{"formula": "Si7Sn5", "sg": "Pmm2", "case": "neutral Si vacancy defect (Vac_Si) (site 3 of 7), supercell of 24 atoms", "xc": "DFT (PBEsol)", "remark": "doubtful", "net spin moment of the cell [μB]": 0.266, "largest spin moment on one atom [μB]": 0.027}
{"formula": "In3Sn", "sg": "P4/mmm", "case": "Ga-on-Sn substitution (Ga_Sn), substitution level 1/8", "xc": "hybrid DFT (HSE06)", "remark": "doubtful", "substitution energy [eV]": -0.1}
{"formula": "AuLaPdSn2", "sg": "P-1", "case": "neutral La vacancy defect (Vac_La), pure-element reservoirs, 30-atom supercell", "xc": "MACE-MPA-0 (machine-learned potential)", "remark": "doubtful", "defect formation energy [eV]": 3.6}
{"formula": "Mg5Se5SrTe", "sg": "P1", "xc": "hybrid DFT (HSE06)", "volume [Å³/atom]": 23}
{"formula": "Al3As2B3P4", "sg": "Cm", "case": "neutral Al vacancy defect (Vac_Al) (site 1 of 3), pure-element reservoirs, 48-atom supercell", "xc": "hybrid DFT (HSE06)", "remark": "doubtful: it includes the strain energy of another functional's geometry", "defect formation energy [eV]": 2.6}
{"formula": "Mn2Pd3(101) surface", "sg": "I4/mmm", "case": "d_slab = 9.0 Å", "xc": "BLYP", "remark": "not the ground state", "net moment [μB/atom]": 1.8}
{"formula": "AgCl", "sg": "R3m", "case": "S substituting for Cl (site 2 of 3), 1 in 12", "xc": "DFT (LDA)", "remark": "doubtful: the moment doesn't fit the electron count, so bands are partly filled on this k-mesh", "net spin moment of the cell [μB]": 0.510, "largest spin moment on one atom [μB]": 0.178}
{"formula": "K2UO4", "sg": "I4/mmm", "case": "(001) surface, 19.8 Å film", "xc": "r²SCAN+SOC", "electron affinity [eV]": 2.0}
{"formula": "AsBiZr2", "sg": "P6_3/mmc", "case": "In-on-Bi substitution (In_Bi), substitution level 1/8", "xc": "DFT (PBEsol)", "substitution energy [eV]": 1.1}
{"formula": "lithium tetraiodogallate", "sg": "I-4", "case": "neutral Ga vacancy defect (Vac_Ga), supercell of 48 atoms", "xc": "DFT (PBEsol)", "calculated widest gap near the Fermi level [eV]": 0.895, "calculated gap between filled and empty levels [eV]": 0.367}
{"formula": "BaPSc", "sg": "P4/nmm", "xc": "r²SCAN+SOC", "density of states within about 0.2 eV of the Fermi level [states/eV per atom]": 0.817}
{"formula": "BaNPd", "sg": "P4_2/mmc", "case": "neutral H in an interstitial position (H_i), pure-element reservoirs, 24-atom supercell", "xc": "DFT (PBEsol)", "defect formation energy [eV]": 0.1}
{"formula": "Al2O9SnSr3", "sg": "P-3m1", "case": "neutral H in an interstitial position (H_i), pure-element reservoirs, 45-atom supercell", "xc": "DFT (r2SCAN)", "defect formation energy [eV]": -1.7}
{"formula": "tristrontium diphosphide", "sg": "P-3m1", "case": "neutral Sr vacancy defect (Vac_Sr) (12-fold site), supercell of 30 atoms", "xc": "DFT (r2SCAN)", "remark": "doubtful: it relaxed to a cell whose proportions differ from the given one's by over 8%", "calculated widest gap near the Fermi level [eV]": 1.316, "calculated gap between filled and empty levels [eV]": 0.000}
{"formula": "RhTe2Y6", "sg": "P31m", "case": "Cl-on-Te substitution (Cl_Te), substitution level 1/6", "xc": "DFT (PBEsol)", "substitution energy [eV]": 0.9}
{"formula": "ZrTi3Ge2", "sg": "Fmm2", "xc": "rMS-RPBEl", "calculated band gap [eV]": 0.0}
{"formula": "Co2GeZn", "sg": "P4/mmm", "case": "Pd-on-Co substitution (Pd_Co), substitution level 1/16", "xc": "DFT (r2SCAN)", "lattice constant a [Å]": 2.862, "lattice constant c [Å]": 5.783, "mean distance from the doped site to its 14 nearest neighbours [Å]": 2.694, "change in volume per atom [%]": 3.172}
{"formula": "Cu2MgSe3SiTe", "sg": "Cm", "xc": "hybrid DFT (HSE06)", "calculated widest gap near the Fermi level [eV]": 1.807, "calculated gap between filled and empty levels [eV]": 1.807}
{"formula": "AsCu2SSe2(010) surface", "sg": "Cmc2_1", "case": "d_slab = 3.7 Å", "xc": "DFT (r2SCAN)", "calculated band gap [eV]": 0.0}
{"formula": "MgNiSi(010) surface", "sg": "Pnma", "case": "d_slab = 4.0 Å", "xc": "MACE-MPA-0 (machine-learned potential)", "surface energy [J/m2]": 1.2}
{"formula": "NbTiZn4", "sg": "F-43m", "xc": "HISS", "density of states within about 0.4 eV of the Fermi level [states/eV per atom]": 0.710}
{"formula": "Se8Sn3Te", "case": "I-on-Se substitution (I_Se) (next to 3 Sn) in a sheet, substitution level 1/24", "xc": "DFT (r2SCAN)", "lattice constant a [Å]": 7.771, "height between the outermost atoms [Å]": 3.611, "mean distance from the doped site to its 3 nearest neighbours [Å]": 3.142, "change in area per atom [%]": 1.042}
{"formula": "Ca2Sb2O7", "sg": "Fd-3m", "case": "Ge substituting for Sb, 1 in 8", "xc": "DFT (r2SCAN)", "largest spin moment on one atom [μB]": 0.235}
{"formula": "HfZrMo", "sg": "I4mm", "case": "(100) surface, 6.7 Å film", "xc": "SG4", "density of states within about 0.2 eV of the Fermi level [states/eV per atom]": 1.489}